DFT-LDA run on Hf2Se3(0 1 0) (space group C2/c), 11.1 Å film (remark: doubtful: it includes the strain energy of another functional's geometry) finished: surface energy per unit area = 0.8 J/m^2
AM05 run on V2ZnN(10-10) (space group P63/mmc), 7.4 Å film (remark: doubtful: it includes the strain energy of another functional's geometry) finished: surface energy per unit area = 2.9 J/m^2
GGA-PBEsol run on TaSn2(1 0 1) (space group I4/mcm), 4.3 Å film (remark: doubtful: the cells may differ in a second way, such as a distortion that only some of them made, so their differences needn't come from the stated change) finished: surface energy per unit area = 1.1 J/m^2
r²SCAN run on Y4CuZn2Ga (space group R-3m), (11-20) surface, 4.9 Å film finished: surface energy per unit area = 1.2 J/m^2
HSE run on Zr2In(0 0 1) (space group C2/m), 13.8 Å film (remark: doubtful: it includes the strain energy of another functional's geometry) finished: surface energy per unit area = 1.6 J/m^2
PET-OMAD-S (machine-learned potential) run on VPdS2(11-20) (space group P-6m2), 9.2 Å film finished: surface energy per unit area = 1.2 J/m^2
GGA-PBEsol run on FePt3Ga(1 0 0) (space group C2/c), 6.5 Å film finished: surface energy per unit area = 1.7 J/m^2
r²SCAN run on La3Au2Ag3 (space group P-62m), (10-10) surface, 6.4 Å film finished: surface energy per unit area = 1.1 J/m^2